First-principles data

r2SCAN run on InMg2SnSr in I4mm finished: real dielectric function ε_1(633 nm) = -1.1, imaginary part of the dielectric function at 633 nm = 25
r2SCAN run on CrH2 (chromium dihydride) in I4/mmm finished: real dielectric function ε_1(633 nm) = 3.3, imaginary part of the dielectric function at 633 nm = 16
r2SCAN run on Cu5ZnGe in Cmmm finished: real dielectric function ε_1(633 nm) = -15, imaginary part of the dielectric function at 633 nm = 11
r2SCAN run on CaIn3MgRh in Pmma finished: real dielectric function ε_1(633 nm) = -0.67, imaginary part of the dielectric function at 633 nm = 29
r2SCAN run on GaLa2Si3 in Imm2 finished: real dielectric function ε_1(633 nm) = -0.57, imaginary part of the dielectric function at 633 nm = 17
r²SCAN+rVV10 run on NbNi2TeSe2 in P21/m finished: real dielectric function ε_1(633 nm) = 8.8, imaginary part of the dielectric function at 633 nm = 12
r2SCAN run on In3Ir5 in Cmmm finished: real dielectric function ε_1(633 nm) = -5.5, imaginary part of the dielectric function at 633 nm = 21
r2SCAN run on Ga4Rh2Sc3 in C2/m finished: real dielectric function ε_1(633 nm) = -0.68, imaginary part of the dielectric function at 633 nm = 20
r2SCAN run on CaNi2Zn9 in P6/mmm finished: real dielectric function ε_1(633 nm) = -0.56, imaginary part of the dielectric function at 633 nm = 21
r2SCAN run on InZr in I4_1/amd finished: real dielectric function ε_1(633 nm) = 2.5, imaginary part of the dielectric function at 633 nm = 20
r2SCAN run on Ga4NiTb in Cmcm finished: real dielectric function ε_1(633 nm) = -3.2, imaginary part of the dielectric function at 633 nm = 27
r2SCAN run on La5Cu in P4/mmm finished: real dielectric function ε_1(633 nm) = -7.7, imaginary part of the dielectric function at 633 nm = 21
r2SCAN run on Mg2NiP in Amm2 finished: real dielectric function ε_1(633 nm) = -4.5, imaginary part of the dielectric function at 633 nm = 11
r2SCAN run on BaPdPt2 in R-3m finished: real dielectric function ε_1(633 nm) = 2.4, imaginary part of the dielectric function at 633 nm = 28
r2SCAN run on Ba2InRh3Sn4 in P-4m2 finished: real dielectric function ε_1(633 nm) = -5.8, imaginary part of the dielectric function at 633 nm = 16
r2SCAN run on AgInOY4 in Cmcm finished: real dielectric function ε_1(633 nm) = -2.3, imaginary part of the dielectric function at 633 nm = 18
r2SCAN run on LaRu2Sn2Y in Cm finished: real dielectric function ε_1(633 nm) = 1.3, imaginary part of the dielectric function at 633 nm = 19
r2SCAN run on Al2NbZr in Pnma finished: real dielectric function ε_1(633 nm) = 2.0, imaginary part of the dielectric function at 633 nm = 21
r2SCAN run on AgY3Zn8 in R3m finished: real dielectric function ε_1(633 nm) = -10, imaginary part of the dielectric function at 633 nm = 21
r2SCAN run on N4NbScTi2 in P2/m finished: real dielectric function ε_1(633 nm) = -9.9, imaginary part of the dielectric function at 633 nm = 3.5
r²SCAN+rVV10 run on Cs3Au2I7 in I4/mmm finished: real dielectric function ε_1(633 nm) = 0.65, imaginary part of the dielectric function at 633 nm = 3.6
r2SCAN run on Ni2Si4Y3 in C2/m finished: real dielectric function ε_1(633 nm) = 2.8, imaginary part of the dielectric function at 633 nm = 17
r2SCAN run on Ag2BaIn2La2 in R-3m finished: real dielectric function ε_1(633 nm) = -2.2, imaginary part of the dielectric function at 633 nm = 19
r2SCAN run on P2Zr3 in Pnma finished: real dielectric function ε_1(633 nm) = 1.2, imaginary part of the dielectric function at 633 nm = 19